First-principles data

[r2SCAN meta-GGA] A15 Mo₃Os(111) surface: surface energy σ = 3.24 J m⁻²
[TASK] Cd₂OTe (I4̄2d, no. 122): calculated smallest vertical gap minus fundamental gap at the TASK level = 0.08 eV
[r2SCAN meta-GGA] Cu₂Ga₂Se₃S (C2, no. 5): lattice thermal conductivity along the a axis at 300 K from the Boltzmann transport equation with r2SCAN = 7.38 W m⁻¹ K⁻¹, BTE-calculated b-direction phonon thermal conductivity κph at 300 K in r2SCAN = 6.81 W m⁻¹ K⁻¹, κph ∥ c (300 K, BTE, r2SCAN) = 6.76 W m⁻¹ K⁻¹, cutoff MFP giving half of the total lattice thermal conductivity at 300 K by the BTE with the r2SCAN meta-GGA = 177.8 nm, average LTC at 300 K excluding isotope scattering, from r2SCAN Boltzmann transport calculations = 7.08 W m⁻¹ K⁻¹, 4ph scattering rate Γ_4ph normalised by the total rate for heat-carrying modes at 300 K (BTE with r2SCAN force constants) = 12.0 %
[r2SCAN meta-GGA] rock salt HfN: shear elastic modulus = 164.3 GPa, E-modulus = 413 GPa [experiment: shear modulus 202 GPa (cubic), Young's modulus 420 GPa (ceramic, 298 K, stoichiometric, porosity unknown)]
[r²SCAN+rVV10] Rb₂Nb₃Cl₉ (C2/m, no. 12): incompressibility = 16 GPa
[r²SCAN+rVV10] Ag2ZrF7 (C2/c): incompressibility = 89 GPa
[Boltzmann equation in r²SCAN+U] GaMoO3 (C2/c): off-diagonal share of the phonon thermal conductivity at 300 K in an r2SCAN+U BTE calculation = 2.62 %, mode-averaged phonon linewidth normalized by frequency at 300 K in r2SCAN with a Hubbard U correction = 1.1 %
[r2SCAN meta-GGA] Ca₂Ta₂O₇(110) surface (C2/m, no. 12): surface energy σ = 0.84 J m⁻²
[r²SCAN, with independent particles] Sc₃IrC₄ (C2/m, no. 12): k_film(248 nm) = 1.83, optical constant n of the film at a wavelength of 248 nm = 2.28
[r2SCAN meta-GGA] NbNiGe₂ (P4/nmm, no. 129): heat of formation = -0.37 eV/atom
[r2SCAN meta-GGA] Pt (Im3̄, no. 204): net magnetic moment μ = 0.00 μ_B/atom
[r²SCAN+rVV10] Cu₂MgSnTe₄(110) surface (I4̄2m, no. 121) (remark: may be polar): surface energy σ = 0.53 J m⁻²